Crystal, Space group, Case, Method, Remark, Result
amorphous oxide with a metal composition of In:Ga:Zn = 2:1:1, -, "O atom (neighbours Ga at 1.86 Å (which has 4 O), Zn at 1.92 Å (4 O), In at 2.14 Å (6 O)), defect-free, melt-quenched sample 6, broadened by 1 eV, energy scale aligned to the experimental peak of ZnO", r2SCAN with half a core hole, not checked against measurements; a learned potential made the glass, "peak absorption cross section at the oxygen K edge (1st peak out of 3) 0.75 Mb; O K-edge XANES peak height (absolute cross section, 2nd of 3 peaks) 0.96 Mb; O K-edge absorption cross section at the 3rd of 3 peaks 1.09 Mb"
the reaction H2O2* → OOH* + H* on Mo(110) precovered with 4.5 N(CH3)2 per nm², -, 1.12 nm² cell, optB88-vdW//rev-vdW-DF2, "the same calculation in rev-vdW-DF2 missed its lab check on clean surfaces' barriers; the path may rise further; only an estimate, as no saddle converged; further bonds break past the saddle", activation barrier relative to the adsorbed reactant 0.11 eV; reverse reaction barrier with respect to separately adsorbed products 0.34 eV; saddle-point energy with respect to the gaseous reactant -0.29 eV
α-Al2O3, #167, "Ga–O defect pair (Ga_Al–O_i), charge +1, spin 1/2, about C1 symmetry, nucleus: O with 1 O at 1.32 Å and 2 Al at 1.88 to 2.03 Å, 1.32 Å from the atom with the most spin", r2SCAN on HSE06 geometries, -, eQV_zz/h at the ¹⁷O nucleus -14.6 MHz; Voronoi atomic spin population ρ 0.258 electrons
fluorinated (-111) facet of m-HfO2 (θ_F = 18.3 nm⁻²), -, "surface Hf atom (bonded to 4 F and O, and to 2 N of the adsorbate; 0.1 Å below the adsorbate-free surface's top heavy atom) beside intact adsorbed SiH(NMe2)3, coverage 0.76 × 10¹⁴ cm⁻²", r2SCAN+rVV10, "the surface is metastable, as it has a lower form; a bond of the surface opens", d_min(Hf–F) 1.91 angstrom; longest Hf-F bond distance 2.14 angstrom; bond length d(Hf-O) 2.07 angstrom; shortest Hf–N bond length to the adsorbate 2.33 angstrom; longest surface–adsorbate Hf–N bond 2.46 angstrom
"dicobalt hexacarbonyl tert-butylacetylene adsorbed on fluorinated rutile TiO2(110), with 5.2 terminal F and 5.2 bridging F per nm²", -, "coverage 0.65 per nm², intact", r2SCAN+rVV10, "the gap nearly closes, so it's sensitive to the cell and method; the surface is metastable, as it has a lower form", "Q_Bader(adsorbate), net 0.54 e; vacuum level shift upon adsorption -1.23 eV; absolute Hirshfeld spin moment of the adsorbate 0.51 Bohr magnetons"
HI on Ru(0001) with 5.9 preadsorbed C2H5 per nm², -, surface cell area 1.02 nm², RPBE//rev-vdW-DF2, the same calculation in rev-vdW-DF2 missed its lab check on clean surfaces; an adsorbed state may be short-lived; it binds differently on the clean surface, adsorption energy penalty vs. the clean surface (positive = weaker binding) 0.26 eV
"NH2/NH-terminated β-Si3N4(0001) (6.0 and 6.0 nm⁻², respectively)", -, "reaction N-H* + N-Ga(NH2)2* → (N)2Ga(NH2)* + NH3 (condensation; following N-H* + GaMe3 → N-GaMe2* + CH4 and then N-GaMe2* + NH3 → N-GaMe(NH2)* + CH4 and then N-GaMe(NH2)* + NH3 → N-Ga(NH2)2* + CH4; the grafted Ga is bonded to one N and one NH2 of the surface), 1.50 nm² supercell", rev-vdW-DF2//r2SCAN+rVV10, not checked against measurements; a higher saddle may lie on the way; the saddle covers only part of the step, activation energy E_a 0.65 eV; backward activation energy from the adsorbed product complex 0.53 eV
AsGa, #216, "F_i at the Ga core of the perfect 60° dislocation, Burgers vector 1/2⟨110⟩, line along ⟨110⟩, glide plane (111), core structure: glide set, with a 5/7 ring and a single period, one defect per 16.0 Å of line", dielectric-dependent r2SCAN hybrid on r2SCAN geometries, "the same calculation in r2SCAN missed its lab check in Si; includes the potential of a charged line, which depends on the cell", "defect–dislocation interaction energy at defect charge q = -1, with attraction counted as positive 1.42 eV"
OZn, -, "Sb dopant on a Zn site (SbZn), spin state with total moment 0 μB for defect charge +3 and 1 μB for defect charge +2, metastable form of the defect at charge +3", hybrid DFT (HSE06), one charge is never the lowest (negative U), (3+/2+) level relative to the valence band maximum 1.22 eV; (3+/2+) level's depth below the conduction band minimum 1.33 eV
InGaZnO4 in a low-density amorphous state at 5.53 g/cm³, -, "interstitial H (charge 0; as H on metal; nearest metals Zn at 1.7 Å, Zn at 1.7 Å, Ga at 3.0 Å, Zn at 3.3 Å and In at 3.4 Å)", hybrid DFT (HSE06), not checked against measurements; a learned potential made the glass; the structure isn't a minimum in HSE06, "ΔE vs. mean of neighbouring charge states (positive if this form is never stable, hydride at -1 only) 2.17 eV"
H-adatom-decorated Sn_W in isolated 1L 2H-WS2, -, -, hybrid DFT (HSE06), "the same atoms are lower as another defect; such sites, shapes and spins missed their lab check", "nearest-neighbor Sn–S distance in charge state 0 2.42 angstrom; q_Bader(Sn), charge state 0 1.54 e; nearest-neighbor H–S distance in charge state 0 1.35 angstrom; vertical distance of H above the outermost atomic plane, charge 0 1.12 angstrom; q_Bader(H), charge state 0 0.03 e; total magnetic moment (spin only) in charge state -1 0.0 Bohr magnetons"
tetragonal rutile O2Sn, -, "Zn dopant on a Sn site (ZnSn), spin magnetic moments of 3 and 2 μB in charge states +1 and 0, respectively", DD-r2SCAN, the same atoms are lower as another defect; such values missed their lab check, free-to-bound emission linewidth at 0 K (electron capture in charge state +1) 0.50 eV
wet-etch step in which H3PO4 in water breaks the Sc-N bond of the ScN cluster model ScF2(H2O)-NHSc(OH)2(H2O), -, "1 M etchant, 3 more waters treated explicitly, bond from the metal to the incoming group forms first", PBE0-D3(BJ)/SMD//B3LYP-D4, "this method missed its lab check; the metal has fewer neighbors than in many solids, so may react far more easily than its film; the metal may hold too few waters; ωB97M-V's barriers on metals are below measured ones; forms with a further bridge, which can be much lower, were left out", ΔG‡ at 25 °C (maximum rise in G from the reactants or any prior on- or off-path minimum) 56.0 kJ/mol; per-bond log10 TST rate (rate in s⁻¹) for 1 M etchant at T = 25 °C 3.0
diffusion of subsurface B toward the stepped Rh(211) surface, -, "1.4 B atoms/nm², from the most stable subsurface site within 2.15 Å of the surface to the most stable surface site", rev-vdW-DF2, not checked against measurements, "E_a (overall, without ZPE) 0.55 eV; ZPE correction to the activation energy -0.04 eV; prefactor of the rate constant at 300 °C 1.2e+13 s⁻¹"
O vacancy with added H and OH near the interface of SiO2 on Si(001) (model 2), -, "located in Si, interface 1 at a distance of 0.8 Å", hybrid DFT (HSE06), one site in one model, total spin magnetization in charge state 0 0.00 Bohr magnetons
In-Ga-O in the amorphous phase (In:Ga at. ratio 2:1), -, "O atom (bonded to 2 In and 1 Ga; 3.37 Å from the defect) at an O vacancy with one H 2.6 Å away (charge -1; as H on metal; the missing O was bonded to 2 In and 1 Ga; the metals nearest to the vacant site are In at 1.4 Å, In at 1.9 Å, Ga at 2.2 Å, In at 3.4 Å and In at 3.4 Å)", DFT (r2SCAN), "not checked against measurements; a learned potential made the glass; metals trap two of the electrons, and in HSE06 such forms are almost never as stable as charge +1; without the cell's charged background, about 0.2 eV higher per unit of positive charge; with the core hole its sign may differ", O 1s XPS binding energy shift (initial-state approximation) referenced to the mean of all O sites in the defect-free film -0.30 eV; change in the atom's initial-state O 1s binding energy on introducing the defect -0.16 eV
amorphous oxide with a metal composition of In:Ga:Zn = 1:3:6, -, "O atom (bonded to 2 In and 2 Zn; 2.58 Å from the defect) at an O vacancy with one H 2.3 Å away (charge -1; as H on metal; the missing O was bonded to 1 Ga and 3 Zn; the metals nearest to the vacant site are Ga at 1.5 Å, Zn at 1.7 Å, Zn at 1.7 Å, Zn at 2.6 Å and In at 3.4 Å)", HSE06 on r2SCAN geometries, "such values missed their lab check; a learned potential made the glass; metals trap two of the electrons, and in HSE06 such forms are almost never as stable as charge +1", ¹⁷O NMR quadrupolar coupling parameter C_Q -1.65 MHz
Ta solute atom in the Σ9 (221)/[1-10] symmetric tilt GB of face-centred cubic Ir, -, "replacing the least crowded iridium atom, one solute atom for every 0.89 nm²", DFT (r2SCAN), this method missed its lab check, energy change on moving the solute from a substitutional site in bulk Ir to the segregation site 0.02 eV
planar-constrained layered-hexagonal Al0.75Sc0.25N:As (As on 8.33% of anion sites), -, "zero stress, one Al36Sc12N44As4 special quasirandom structure (SQS)", DFT (PBEsol), not checked against measurements, lattice constant a 3.461 angstrom; lattice constant c 4.412 angstrom
zircon-type HfO4Si, -, "Ti–vacancy defect pair (TiHf–VHf), charge -1, spin 1/2, about C1 symmetry, nucleus: Si with 4 O at 1.58 to 1.66 Å, 3.21 Å from the atom with the most spin", hybrid DFT (HSE06), this charge is never the stable one; the isotropic part lacks core polarization, ²⁹Si principal hyperfine coupling constant (smallest in magnitude) 0.41 MHz; middle principal silicon-29 HFC value by magnitude 1.43 MHz; largest-magnitude principal component of A(²⁹Si) 1.59 MHz
Si3N4 on the polar faces of Al0.25Ga0.75N, -, N atom (bonded to 2 Al at 1.83 to 1.99 Å and 2 Ga at 1.90 to 1.91 Å; 4.6 Å from the defect's centre; 1.3 Å into the Al0.25Ga0.75N from the interface at the N face (000-1) of Al0.25Ga0.75N) at an N vacancy (charge +1; 5.8 Å into the Al0.25Ga0.75N from the interface at the N face (000-1) of Al0.25Ga0.75N) in a stack, PBEsol ΔSCF on HSE06 geometries, atoms' shifts narrowly missed their lab check; one small model of the interface, N 1s chemical shift relative to the same atom in the absence of the defect 1.14 eV; contribution of initial-state effects to the nitrogen 1s XPS shift compared with the same atom without the defect 0.99 eV; final-state component of the N 1s CLS vs. the same atom in the defect-free cell 0.15 eV
amorphous Ir30Ta45N25, -, "melt-quenched, atoms at rest", LDA + Kubo-Greenwood on PBEsol geometries, the same calculation in r2SCAN missed its lab check on glasses; a learned potential made the glass, residual electrical resistivity 221 μΩ-cm
amorphous In-Ga-Zn oxide (In:Ga:Zn = 1:2:1), -, "Ga atom (bonded to 5 O at 1.85 to 2.14 Å), defect-free, quenched sample 7", r2SCAN with semicore states, such values missed their lab check; a learned potential made the glass, ⁷¹Ga C_Q -24.8 MHz
Pca2₁ HfO2 with La on 6.25% and W on 3.12% of the cation sites, -, "fully relaxed, one Hf29La2WO64 special quasirandom structure (SQS), single-domain, x_1 along the long axis and x_3 along P, with P referenced to fluorite", DFT (PBEsol), not checked against measurements, "piezoelectric strain constant d33 -2.4 pm/V; piezoelectric strain constant d31 -4.2 pm/V; piezoelectric strain constant d32 -1.6 pm/V; piezoelectric strain constant d15 -3.1 pm/V; piezoelectric strain constant d24 7.8 pm/V; d33,f with in-plane substrate clamping, along c -4.23 pm/V"